Computed values

We ran r2SCAN shifted to the HSE06 gap on YbCmV₂O₈ (I-4m2) and found that its onset of direct absorption at 1 per μm is 3.98 eV, its computed onset above band gap is 0.00 eV, its onset of direct absorption at 10 per μm is 4.00 eV, its direct absorption at 589 nm is 0.00 per μm and its efficiency of an ideal solar cell 0.5 μm thick by direct absorption is 0.0 %.
We ran r2SCAN+U shifted to the HSE06 gap on Ni(VO)₂(PO₄)₂ (P2₁/c) and found that its onset of direct absorption at 1 per μm is 3.36 eV, its computed onset above band gap is 0.04 eV, its onset of direct absorption at 10 per μm is 4.74 eV, its direct absorption at 589 nm is 0.00 per μm and its efficiency of an ideal solar cell 0.5 μm thick by direct absorption is 1.5 %.
When BiCrUO₆ (P-31c) is calculated with r2SCAN+U shifted to the HSE06 gap, the onset of direct absorption at 1 per μm is 3.09 eV, the computed onset above band gap is 0.03 eV, the onset of direct absorption at 10 per μm is 3.63 eV, the direct absorption at 589 nm is 0.00 per μm and the efficiency of an ideal solar cell 0.5 μm thick by direct absorption is 2.8 %.
When potassium metasilicate (Cmce) is calculated with r2SCAN shifted to the HSE06 gap, the onset of direct absorption at 1 per μm is 6.49 eV, the computed onset above band gap is 0.42 eV, the onset of direct absorption at 10 per μm is 7.82 eV, the direct absorption at 589 nm is 0.00 per μm and the efficiency of an ideal solar cell 0.5 μm thick by direct absorption is 0.0 %.
We ran r2SCAN+U+rVV10 shifted to the HSE06 gap on MgMn₃Cl₈ (R-3m) and found that its onset of direct absorption at 1 per μm is 5.93 eV, its computed onset above band gap is 1.09 eV, its onset of direct absorption at 10 per μm is 6.65 eV, its direct absorption at 589 nm is 0.00 per μm and its efficiency of an ideal solar cell 0.5 μm thick by direct absorption is 0.0 %.
We ran r2SCAN shifted to the HSE06 gap on Na₂H₂S (I4/mmm) and found that its onset of direct absorption at 1 per μm is 4.85 eV, its computed onset above band gap is 0.06 eV, its onset of direct absorption at 10 per μm is 4.94 eV, its direct absorption at 589 nm is 0.00 per μm and its efficiency of an ideal solar cell 0.5 μm thick by direct absorption is 0.0 %.
We ran r2SCAN shifted to the HSE06 gap on Na₂BaInF₈ (P2/m) and found that its onset of direct absorption at 1 per μm is 4.39 eV, its computed onset above band gap is 1.74 eV, its onset of direct absorption at 10 per μm is 4.69 eV, its direct absorption at 589 nm is 0.00 per μm and its efficiency of an ideal solar cell 0.5 μm thick by direct absorption is 2.9 %.
We ran r2SCAN+rVV10 shifted to the HSE06 gap on K₃Na₃SnBr₈ (R-3m) and found that its onset of direct absorption at 1 per μm is 4.12 eV, its computed onset above band gap is 0.30 eV, its onset of direct absorption at 10 per μm is 4.18 eV, its direct absorption at 589 nm is 0.00 per μm and its efficiency of an ideal solar cell 0.5 μm thick by direct absorption is 0.0 %.
When Na₃AuH₄ (Pmn2₁) is calculated with r2SCAN shifted to the HSE06 gap, the onset of direct absorption at 1 per μm is 3.23 eV, the computed onset above band gap is 0.48 eV, the onset of direct absorption at 10 per μm is 3.53 eV, the direct absorption at 589 nm is 0.00 per μm and the efficiency of an ideal solar cell 0.5 μm thick by direct absorption is 3.6 %.
We ran r2SCAN+U shifted to the HSE06 gap on V₅O₁₂ (C2) and found that its onset of direct absorption at 1 per μm is 3.23 eV, its computed onset above band gap is 0.58 eV, its onset of direct absorption at 10 per μm is 4.17 eV, its direct absorption at 589 nm is 0.00 per μm and its efficiency of an ideal solar cell 0.5 μm thick by direct absorption is 2.1 %.
When TbOCl (P4/nmm) is calculated with r2SCAN shifted to the HSE06 gap (remark: 4f levels left out), the onset of direct absorption at 1 per μm is 7.02 eV, the computed onset above band gap is 0.60 eV, the onset of direct absorption at 10 per μm is 7.26 eV, the direct absorption at 589 nm is 0.00 per μm and the efficiency of an ideal solar cell 0.5 μm thick by direct absorption is 0.0 %.
We ran r2SCAN+U shifted to the HSE06 gap on Ag₃UCl₂F₆ (C2/m) and found that its onset of direct absorption at 1 per μm is 3.07 eV, its computed onset above band gap is 0.10 eV, its onset of direct absorption at 10 per μm is 5.97 eV, its direct absorption at 589 nm is 0.00 per μm and its efficiency of an ideal solar cell 0.5 μm thick by direct absorption is 3.9 %.
When NaTl₂Rh₃F₁₂ (R-3m) is calculated with r2SCAN shifted to the HSE06 gap, the onset of direct absorption at 1 per μm is 3.36 eV, the computed onset above band gap is 0.13 eV, the onset of direct absorption at 10 per μm is 4.01 eV, the direct absorption at 589 nm is 0.00 per μm and the efficiency of an ideal solar cell 0.5 μm thick by direct absorption is 1.7 %.
When FeCrO4F (C2/c) is calculated with r2SCAN+U shifted to the HSE06 gap, the onset of direct absorption at 1 per μm is 3.37 eV, the computed onset above band gap is 0.14 eV, the onset of direct absorption at 10 per μm is 3.46 eV, the direct absorption at 589 nm is 0.00 per μm and the efficiency of an ideal solar cell 0.5 μm thick by direct absorption is 1.8 %.
When Na₂TlMoF₆ (P2₁/c) is calculated with r2SCAN+U shifted to the HSE06 gap, the onset of direct absorption at 1 per μm is 3.57 eV, the computed onset above band gap is 0.38 eV, the onset of direct absorption at 10 per μm is 5.47 eV, the direct absorption at 589 nm is 0.00 per μm and the efficiency of an ideal solar cell 0.5 μm thick by direct absorption is 1.0 %.
When Rb₃GdSi₂O₇ (P6₃/mmc) is calculated with r2SCAN shifted to the HSE06 gap, the onset of direct absorption at 1 per μm is 6.04 eV, the computed onset above band gap is 0.77 eV, the onset of direct absorption at 10 per μm is 7.09 eV, the direct absorption at 589 nm is 0.00 per μm and the efficiency of an ideal solar cell 0.5 μm thick by direct absorption is 0.0 %.
When C₂H₁₀Cl₄CuN₂ (P2₁/c) is calculated with r2SCAN+rVV10 shifted to the HSE06 gap, the onset of direct absorption at 1 per μm is 2.95 eV, the computed onset above band gap is 0.21 eV, the onset of direct absorption at 10 per μm is 3.01 eV, the direct absorption at 589 nm is 0.00 per μm and the efficiency of an ideal solar cell 0.5 μm thick by direct absorption is 5.3 %.
When TlScIn₂Cl₆ (R-3) is calculated with r2SCAN+rVV10 shifted to the HSE06 gap, the onset of direct absorption at 1 per μm is 3.64 eV, the computed onset above band gap is 0.06 eV, the onset of direct absorption at 10 per μm is 3.84 eV, the direct absorption at 589 nm is 0.00 per μm and the efficiency of an ideal solar cell 0.5 μm thick by direct absorption is 0.7 %.
When Sb₂(HPO₃)₃ (P-1) is calculated with r2SCAN shifted to the HSE06 gap, the onset of direct absorption at 1 per μm is 5.33 eV, the computed onset above band gap is 0.11 eV, the onset of direct absorption at 10 per μm is 5.47 eV, the direct absorption at 589 nm is 0.00 per μm and the efficiency of an ideal solar cell 0.5 μm thick by direct absorption is 0.0 %.
We ran r2SCAN+rVV10 shifted to the HSE06 gap on C₂H₆ClN₃OS (P2₁/c) and found that its onset of direct absorption at 1 per μm is 4.90 eV, its computed onset above band gap is 0.10 eV, its onset of direct absorption at 10 per μm is 5.12 eV, its direct absorption at 589 nm is 0.00 per μm and its efficiency of an ideal solar cell 0.5 μm thick by direct absorption is 0.0 %.
We ran r2SCAN+U shifted to the HSE06 gap on FrCrF4 (P-62m) and found that its onset of direct absorption at 1 per μm is 6.24 eV, its computed onset above band gap is 1.21 eV, its onset of direct absorption at 10 per μm is 6.88 eV, its direct absorption at 589 nm is 0.00 per μm and its efficiency of an ideal solar cell 0.5 μm thick by direct absorption is 0.0 %.
We ran r2SCAN+rVV10 shifted to the HSE06 gap on C₂₄H₂₆N₄O₁₄ (P-1) and found that its onset of direct absorption at 1 per μm is 3.65 eV, its computed onset above band gap is 0.01 eV, its onset of direct absorption at 10 per μm is 4.33 eV, its direct absorption at 589 nm is 0.00 per μm and its efficiency of an ideal solar cell 0.5 μm thick by direct absorption is 0.7 %.
We ran r2SCAN shifted to the HSE06 gap + SOC on NaTl₂Al₃F₁₂ (R-3m) and found that its onset of direct absorption at 1 per μm is 6.60 eV, its computed onset above band gap is 0.02 eV, its onset of direct absorption at 10 per μm is 6.60 eV, its direct absorption at 589 nm is 0.00 per μm and its efficiency of an ideal solar cell 0.5 μm thick by direct absorption is 0.0 %.
When CrVO4-type VPO4 (Cmcm) is calculated with r2SCAN+U shifted to the HSE06 gap, the onset of direct absorption at 1 per μm is 3.38 eV, the computed onset above band gap is 0.20 eV, the onset of direct absorption at 10 per μm is 3.44 eV, the direct absorption at 589 nm is 0.00 per μm and the efficiency of an ideal solar cell 0.5 μm thick by direct absorption is 1.5 %.